Simulation summary

Task: estimate the PBEsol result for HfO2 in the non-polar Pbcn phase with V substituting on 12.5% of cation sites and cation vacancies on 3.12% of cation sites compensating the charge (no applied stress, one SQS realization with cell contents Hf27V4O64) (remark: not checked against measurements).
Answer: energy relative to the polar Pca21 phase 14.9 meV per formula unit

Q: What does r²SCAN+rVV10 give for HfO2:Ba (9.38 cat%) in the monoclinic P21/c phase with compensating V_O on 4.69% of sites (no applied stress, one SQS realization with cell contents Hf29Ba3O61) (remark: not checked against measurements; a more distorted form of the stress-free polar phase is lower)?
A: The energy relative to the polar Pca21 phase is -46.1 meV per formula unit.

Q: What does HSE06 on r²SCAN+rVV10 geometries give for Ti-doped t-HfO2 (P42/nmc, 9.38% Ti on cation sites) (no applied stress, one SQS realization with cell contents Hf29Ti3O64) (remark: the same calculation in r2SCAN+rVV10 missed its lab check; the tetragonal cell is distorted, and is tetragonal only on average)?
A: The energy relative to the polar Pca21 phase is 33.7 meV per formula unit.

Q: What does HSE06 on r²SCAN+rVV10 geometries give for antipolar orthorhombic (Pbca) Hf0.5Zr0.5O2 with Nb on 12.5% of the cation sites and compensating vacancies on 3.12% of the cation sites (stress-free, one quasi-random Zr14Hf13Nb4O64 cell) (remark: not checked against measurements)?
A: The energy relative to the polar Pca21 phase is -4.5 meV per formula unit.

Q: What does LDA give for monoclinic (P21/c) ZrO2 with N on 3.12% of the anion sites and compensating vacancies on 1.56% of the O sites (stress-free, Zr32O61N2 cell) (remark: not checked against measurements)?
A: The energy relative to the polar Pca21 phase is -44.6 meV per formula unit.

Q: What does LDA give for P21/c-phase Hf0.5Zr0.5O2 with 6.25% of cation sites Al, 3.12% of cation sites Si and 1.56% of O sites vacant to compensate charge (no applied stress, one SQS realization with cell contents Zr15Hf14Al2SiO63) (remark: not checked against measurements; the polar phase is strongly distorted)?
A: The energy relative to the polar Pca21 phase is -23.3 meV per formula unit.

Task: estimate the r²SCAN+rVV10 result for Ce-doped m-ZrO2 (P21/c), 6.25 cat% Ce (no applied stress, one SQS realization with cell contents Zr30Ce2O64) (remark: not checked against measurements).
Answer: energy relative to the polar Pca21 phase -20.3 meV per formula unit

Q: What does PBEsol give for monoclinic (P21/c) ZrO2 with Ce on 6.25% of the cation sites, the dopants successively filling adjacent cation planes perpendicular to the polar phase's b axis (no external stress, supercell composition Zr30Ce2O64) (remark: not checked against measurements)?
A: The energy relative to the polar Pca21 phase is -40.0 meV per formula unit.